First-principles data

formula; symmetry; theory; mean imaginary part of the interband dielectric function from 800 to 2500 nm
MgZr₅Zn₆; Immm; r2SCAN; 32
YIr₂Ga₂; I4/mmm; r2SCAN; 19
La₂Ru₂Al; Cmce; r2SCAN; 31
WPd₂Au; P4/mmm; r2SCAN; 37
SrPdN; P4₂/mmc; r2SCAN; 6.3
Cr₃AlC₂; P6₃/mmc; r2SCAN; 35
Mg₂RhSi₃; P6₃/mmc; r2SCAN; 26
Fe₂Ir₃; R3̄m; r2SCAN; 72
La₃Ni₂Si₄; C2/m; r2SCAN; 28
La₂Cu₆P₃; P6̄2m; r2SCAN; 19
Sc₂CoGa₈; P4/mmm; r2SCAN; 36
La₂RhIr₃Si₄; P4̄m2; r2SCAN; 22